Simulation summary

* Co at the Σ5(001) twist GB in fcc Ir, boundary loaded with 1.35 solute atoms per nm²: RPBE (remark: the same calculation in r2SCAN missed its lab check) minimum segregation energy over all sites, relative to the most stable bulk Ir site (negative if bound) -0.18 eV